First-principles data

Formula	System	Method	Remark	Result
free-standing (-101) slab of monoclinic (P21/c) ZrO2 with 8 cation layers	with 1 NH in place of 1 O per face in a 35 Å² surface unit cell	r²SCAN on r²SCAN+rVV10 geometries	not checked against measurements; sensitive to the arrangement of H	absolute vacuum-level difference between the two surfaces 0.00 eV
polar o-phase (Pca21) HfO2 (100) film with 8 layers of metal ions and vacuum on both sides	polar axis [001], H2O-covered surfaces (2 H2O/25 Å² each)	r²SCAN+rVV10	not checked against measurements; sensitive to the arrangement of H	absolute vacuum-level difference between the two surfaces 0.01 eV; change in ionization potential relative to the bare film (from the bulk VBM, averaged over both surfaces) -1.79 eV
freestanding (001)-oriented tetragonal Hf0.5Zr0.5O2 (P42/nmc) thin film with a thickness of 6 cation layers	Miller indices referred to a 3.6 × 3.6 × 5.2 Å cell, alternating Hf and Zr planes, 1 O replaced by NH per 26 Å² cell on each surface	LDA on r²SCAN+rVV10 geometries	not checked against measurements; sensitive to the arrangement of H	absolute vacuum-level difference between the two surfaces 0.00 eV